First-principles data

Q: What does TASK give for H-decorated O vacancy near the interface of amorphous SiO$_{2}$ on amorphous InGaZnO$_{4}$ (in the amorphous SiO$_{2}$, 5.6 Å away from interface 1) (remark: one site in one model; one charge is only metastable; the passivant doesn't stay bonded at the defect; its depth differs with its charge; the same calculation in HSE06 missed its lab check)?
A: The +2/+1 trap level above the valence band edge of amorphous InGaZnO$_{4}$ is -0.25 eV.

Q: What does HSE06 give for an O vacancy with added NH near the interface of amorphous Al2O3 on amorphous InGaZnO4 (0.7 Å into the amorphous InGaZnO4 from interface 2) (remark: one site in one model; a metastable level; the glass itself may hold the carrier; this method missed its lab check)?
A: The +1/0 trap level above the valence band edge of amorphous InGaZnO$_{4}$ is 0.75 eV.

Q: What does TASK give for an O vacancy near the interface of amorphous HfO2 on amorphous InGaZnO4 (6.4 Å into the amorphous InGaZnO4 from interface 1, at a site bonded to 1 Ga + 2 In + 1 Zn) (remark: one site in one model; a metastable level in HSE06; the same calculation in HSE06 missed its lab check)?
A: The +1/0 trap level above the valence band edge of amorphous InGaZnO$_{4}$ is 1.15 eV.